Computed values

Formula	Symmetry	Case	Functional	Remark	Result
sapphire (aluminum(III) oxide)	-	substitutional As impurity at the O site (AsO), charge 0, spin 1/2, about C2 symmetry, nucleus: Al with 6 O at 1.86 to 1.97 Å, 4.72 Å from the atom with the most spin, mean of 2 alike	DD-PBE0 on HSE06 geometries	-	quadrupole coupling constant CQ(²⁷Al) 1.93 MHz; integrated spin magnetization in the atom's Voronoi volume 0.005 electrons
the reaction CH2CCH* → CHCCH* + H* on Si-terminated TaSi2(10-12)	-	-	rev-vdW-DF2	-	TS C···H distance (bond cleavage) 1.72 Å; ν_imag of the transition state (magnitude, slab frozen) 982 cm⁻¹; net Bader charge of the adsorbate at the transition state -2.27 e; ZPE correction to Ea,fwd -0.16 eV
the gas-phase reaction TeHEt → Te + C2H6	-	-	r2SCAN-D4//PBE0-D3(BJ)	not checked against measurements; spin-orbit coupling is treated only roughly	ΔrH(298 K) 69.2 kJ mol⁻¹
non-crystalline In–Ga–Zn oxide with [In]:[Ga]:[Zn] = 3:2:1	-	In atom (with a share of the trapped electrons; neighbours O at 2.03, 2.22, 2.24 and 2.27 Å; nearest metal Ga at 2.69 Å; 1.77 Å from the defect) at an O vacancy (charge 0; the missing O was bonded to 3 In and 1 Ga; nearest metals Ga at 1.4 Å, In at 1.8 Å, In at 2.3 Å, In at 2.9 Å and Ga at 3.7 Å)	DFT-r2SCAN	a learned potential made the glass; the structure isn't a minimum in HSE06	gain ΔNs in sphere-integrated s-state occupation, referenced to the same atom in the defect-free system 0.09
titanium disilicide	Fddd, #70	bound Br–vacancy pair, with the vacancy on the Si site,, Br next to 5 Ti and 9 Si	r2SCAN+rVV10 on rescaled r2SCAN geometries	not checked against measurements	vacancy trapping energy of interstitial bromine neglecting zero-point energy (positive when trapping is favorable) 4.91 eV; trapping energy of interstitial bromine at the vacancy (positive if trapping is favourable, including r2SCAN zero-point energy) 4.91 eV
amorphous InGaZnO4	-	O atom (bonded to 1 In, 1 Ga and 1 Zn; 2.55 Å from the defect) at interstitial H (charge -1; as H on metal; nearest metals Zn at 1.6 Å, Ga at 1.9 Å, Zn at 2.7 Å, Zn at 3.0 Å and Zn at 3.6 Å)	HSE06 on r2SCAN geometries	such values missed their lab check; a learned potential made the glass; usually not the lowest form at this charge	C_Q(¹⁷O) 4.73 MHz
slab model of the orthorhombic Pca21 HfO2 (110) surface (free-standing, 8 cation layers)	-	polar axis c, 1×2 cell, bare	r2SCAN+rVV10	not checked against measurements	layer-resolved ECoN averaged over both slab faces, cation layer 1 from the surface 5.3; layer-resolved ECoN averaged over both slab faces, cation layer 2 from the surface 6.7; layer-resolved ECoN averaged over both slab faces, cation layer 3 from the surface 6.9; layer-resolved ECoN averaged over both slab faces, cation layer 4 from the surface 6.8
gaseous GaMe(OH)⁺	-	singlet, cation of: hydroxo(methyl)gallium	ωB97X-D3(BJ)	-	gallium–carbon distance 1.902 Å; gallium–oxygen distance 1.701 Å; bond angle ∠(C–Ga–O) 173 degrees
bare NiSi(010), in the setting Pnma, whose b is the shortest axis	-	surface Ni atom (bonded to H and 4 Si; 0.1 Å above the adsorbate-free surface's top heavy atom) beside intact adsorbed SiH3Cl, coverage 0.89 per nm²	PBEsol ΔSCF on r2SCAN+rVV10 geometries	its lab check passed, but had no case like this; the thin slab distorts; the surface is metastable, as it has a lower form; partly dissociated, with a bond stretched by over 18%; its calibration, in a metal, may not carry over; at best metastable, as a reacted form is lower	nickel 2p3/2 electron binding energy below the Fermi level after calibration against a single experimental peak 852.89 eV
gaseous RhCl2Br⁺	-	quartet, cation of: bromodichlororhodium	B2GP-PLYP-D3(BJ)//ωB97X-D3(BJ)	a ground state's spin is unsure	electronic energy of the doublet relative to the quartet 0.17 eV
gas-phase reaction Al(CH3CH(CH2)CH3)2Br → Al(CH3CH(CH2)CH3)(CH3)Br + CH3CHCH2	-	-	PBE0-D3(BJ)	the same calculation in ωB97M-V missed its lab check on main-group barriers	activation enthalpy ΔH‡ at 298 K, one step 142.9 kJ mol⁻¹; single-step activation entropy at 298 K and 1 bar -12 J/(mol K)
non-crystalline In–Ga–Zn oxide with [In]:[Ga]:[Zn] = 1:4:1	-	O atom (bonded to 1 In and 3 Ga; 2.84 Å from the defect) at an O vacancy (charge 0; the missing O was bonded to 3 Ga; nearest metals Ga at 1.6 Å, Ga at 1.7 Å, Ga at 2.4 Å, Ga at 2.8 Å and Ga at 3.2 Å)	LAK on r2SCAN geometries	such values missed their lab check; a learned potential made the glass	C_Q(¹⁷O) -1.07 MHz
gas-phase ligand-exchange reaction WOF4 + AlH(CH3)2 → WH(O)F3 + Al(CH3)2F	-	-	ωB97X-D3(BJ)	-	W-H bond length in the first product (bond formed by the reaction) 1.71 Å; W-H Mayer BO (bond formed, product 1) 0.94; partial atomic charge (Hirshfeld) on W in product 1 0.90 e; distance between the newly bonded Al and F atoms in the second product 1.67 Å; BO_Mayer(Al–F) of the new bond in product 2 1.06; q_Hirshfeld(Al) in product 2 0.65 e
an isolated pair of neutral Na and S atoms	-	lowest electronic state found, spin-unrestricted	scalar-relativistic r2SCAN	-	twice the total spin projection (2S_z) at 0.4 Å 3; twice the total spin projection (2S_z) at 0.45 Å 1; twice the total spin projection (2S_z) at 0.5 Å 1; twice the total spin projection (2S_z) at 0.6 Å 1; twice the total spin projection (2S_z) at 0.7 Å 1; twice the total spin projection (2S_z) at 0.8 Å 1
clean Ru(0001)	-	methoxo(methyl)bis(methylcyclopentadienyl)hafnium adsorbed on a full inhibitor layer of trimethoxy(propyl)silane (bound by Si(nPr)(OMe)3 → SiC6H15O3* + ½ H2; 1.9 per nm²), 1.57 nm² cell, gas at 10 Pa	transition-state theory on optB88-vdW//r2SCAN+rVV10	not checked against measurements; with estimated vibrations	log10 θeq of the intact molecule at 250 °C, neglecting reactions -6.1
hafnium zirconate	Cmmm, #65	substitutional H impurity at the O site (HO), on the 4g site with 1 Hf + 2 Zr neighbours at a mean 2.10 Å	DFT-HSE06	this charge state isn't settled	shortest H–Zr bond length, q = -2 2.03 Å; magnitude of the H displacement from its lattice site for defect charge -2 0.49 Å; shortest H–Zr bond length, q = -3 2.01 Å; magnitude of the H displacement from its lattice site for defect charge -3 0.70 Å
an isolated pair of neutral He and Ti atoms	-	lowest electronic state found, relative to the separate atoms	scalar-relativistic CCSD(T)	not checked against measurements	two-body interaction energy at 1.2 Å separation 6.005 eV; two-body interaction energy at 1.3 Å separation 3.951 eV; two-body interaction energy at 1.4 Å separation 2.664 eV; two-body interaction energy at 1.5 Å separation 1.872 eV; two-body interaction energy at 1.6 Å separation 1.389 eV; two-body interaction energy at 1.8 Å separation 0.910 eV
gaseous TiClBr2	-	name: dibromochlorotitanium	r2SCAN-D4//ωB97X-D3(BJ)	not checked against measurements	adiabatic IE 8.47 eV; vertical first electron affinity 1.63 eV; adiabatic electron affinity (AEA) 1.99 eV; E(neutral) − E(anion) at the anion's equilibrium geometry 2.39 eV
aluminum and phosphorus co-doped tetragonal-phase Hf0.5Zr0.5O2 (P42/nmc), at 9.38% and 9.38% of cation sites, respectively	-	stress-free, one quasi-random Hf13Zr13Al3P3O64 cell	r2SCAN+rVV10	not checked against measurements; the tetragonal cell is distorted, and is tetragonal only on average	min(apc, bpc, cpc) 4.965 Å; second-longest pseudocubic lattice parameter 5.091 Å; longest pseudocubic lattice constant 5.170 Å
[Ag(H2O)5]⁺(aq) + C2O4²⁻(aq) ⇌ [Ag(C2O4)(H2O)2]⁻(aq) + 3 H2O	-	ligand, in any protonation state: oxalate	r2SCAN-D4/SMD//B3LYP-D4 with no outer waters	the same calculation in ωB97M-V/SMD missed its lab check; the method's mean absolute error on like measurements is 8.8 log units; a structure keeps a stray imaginary mode	log K for binding at 25 °C 7.5
O vacancy in a TiN(001)/monoclinic ZrO2(010)/TiN(001) stack	-	9.9 Å from the electrode's outer plane at interface 2, in the monoclinic ZrO2, at a site bonded to 3 Zr, 9.2×10¹³ per cm²	DFT-r2SCAN	one site in one model	defect charge state in electronic equilibrium with the electrode 0.00 e; Bader electron transfer from the defect to the electrode 0.00; minimum Zr–Zr separation across the vacancy 3.39 Å
aqueous reaction between the HF2⁻ anion and SiH(SiH3)2-H (a cluster analogue of silicon) that breaks the Si–H bond	-	3 further explicit waters, etchant at 1 mol/L, associative path	ωB97M-V/SMD//B3LYP-D4	this method missed its lab check	Δ‡G at 25 °C (greatest increase from the reactants or any preceding local minimum) 76.8 kJ mol⁻¹; log10(k_Eyring/s⁻¹) per bond at 25 °C with 1 mol/L etchant -0.7; Eyring log(k2/M⁻¹ s⁻¹) per bond at 25 °C and infinite dilution -0.7
reaction IrCp(CO)2* → IrCp(CO)* + CO* on Ir(111)	-	-	harmonic transition-state theory on rev-vdW-DF2	this method missed its lab check on barriers	log10(k1/s⁻¹), forward step, T = 200 °C 9.5; log10(k1/s⁻¹), forward step, T = 300 °C 10.2; log10(k1/s⁻¹), forward step, T = 400 °C 10.7; log10 kb (s⁻¹ per site, unit coverages) at 300 °C 6.0; reactive sticking coefficient at 300 °C (log10) 0.0
surface step SiF4(ads) → SiF3(ads) + F(ads) on CsCl-structured RuSi(110) with mixed Ru/Si termination	-	-	optB88-vdW//rev-vdW-DF2	the same calculation in rev-vdW-DF2 missed its lab check; DFT didn't follow the whole path	activation energy from the adsorbed reactant 0.89 eV; transition-state energy relative to the gas-phase reactant 0.61 eV